We ran r²SCAN on the (111) surface of A15 Mo3Os (Pm-3n) and found that its electron work function is 4.23 eV.
We ran r²SCAN on orthorhombic Co₂Ni₃Be₄Si₂(123) surface (Immm) and found that its electron work function is 5.03 eV.
We ran r²SCAN on hexagonal TiMoC₂(101̄2) surface (P6₃/mmc) and found that its electron work function is 4.88 eV.
When the (010) surface of ZrSn (Cmcm) is calculated with r²SCAN, the electron work function is 3.50 eV.
We ran r²SCAN on cubic Rh₂ZnGa(111) surface (Fm3̄m) and found that its electron work function is 4.48 eV.
When hexagonal La₂NS(101̄3) surface (P6₃/mmc) is calculated with r²SCAN, the electron work function is 2.49 eV.
When monoclinic Hf₆C₅O(101̄) surface (C2/m) is calculated with r²SCAN, the electron work function is 3.08 eV.
When the (0001) surface of Th2BeGa2Si3 (P63/mmc) is calculated with r²SCAN, the electron work function is 4.64 eV.
When orthorhombic WCo₂Rh(001) surface (Cmcm) is calculated with r²SCAN, the electron work function is 4.98 eV.
We ran r²SCAN on orthorhombic TbCoGe₂(151) surface (Cmcm) (ISPIN = 1) and found that its electron work function is 4.17 eV.
We ran r²SCAN on the (001) surface of Ta6B4C5 (C2/m) and found that its electron work function is 6.19 eV.
When the (231) surface of RhPt4 (I4/m) is calculated with r²SCAN, the electron work function is 5.32 eV.
When anti-NiAs-type NbN(101̄1) surface is calculated with r²SCAN, the electron work function is 3.72 eV. Measurements on NbN (phase not stated) find a work function of 3.92 eV.
When L21 Co₂VAl(110) surface is calculated with r²SCAN, the electron work function is 4.78 eV.
We ran r²SCAN on the (001) surface of W5B2S (I4/mcm) and found that its electron work function is 4.74 eV.
When tetragonal Ru₄ZnSi₃(112) surface (P4/mmm) is calculated with r²SCAN, the electron work function is 4.81 eV.
We ran r²SCAN on NaCl-type AmTe(110) surface and found that its electron work function is 3.14 eV.
When monoclinic Fe₂Al₃(211̄) surface (C2/m) is calculated with r²SCAN, the electron work function is 4.48 eV.
We ran r²SCAN on monoclinic La₂Zr₄Al₃C₃(100) surface (C2/m) and found that its electron work function is 3.18 eV.
We ran r²SCAN on hexagonal MgAu₂Ga(101̄3) surface (P6₃/mmc) and found that its electron work function is 4.35 eV.
We ran r²SCAN on trigonal FeRh₃Zn₂(101̄3) surface (P3̄m1) and found that its electron work function is 4.65 eV.
We ran r²SCAN on the (112) surface of Ir4Sn5 (P-4c2) and found that its electron work function is 4.58 eV.
We ran r²SCAN on trigonal BaZr₅P₆(0001) surface (P3̄m1) and found that its electron work function is 2.13 eV.
When hexagonal Nb₃IrAl₂(224̄1) surface (P6/mmm) is calculated with r²SCAN, the electron work function is 4.03 eV.
We ran r²SCAN on orthorhombic Mg₂RhBeB₅(041) surface (Pbam) and found that its electron work function is 3.96 eV.
When orthorhombic MgTi₂O₄(023) surface (Cmcm) is calculated with PBEsol, the electron work function is 3.48 eV.
When rhombohedral Os₅Si₄(101̄4) surface (R3̄m) is calculated with r²SCAN, the electron work function is 4.81 eV.
We ran r²SCAN on tetragonal MnSn₂(211) surface (I4/mcm) and found that its electron work function is 4.21 eV.
We ran r²SCAN+rVV10 on the (001) surface of Ta2MoN5 (Cmcm) and found that its electron work function is 4.42 eV.
When hexagonal MgIrB(101̄1) surface (P6₂22) is calculated with r²SCAN, the electron work function is 3.90 eV.
When orthorhombic Mg₇Pt₂₃Au₄(010) surface (Cmmm) is calculated with r²SCAN, the electron work function is 5.48 eV.
We ran r²SCAN on trigonal YTh₂N₂(0001) surface (P3̄m1) and found that its electron work function is 3.65 eV.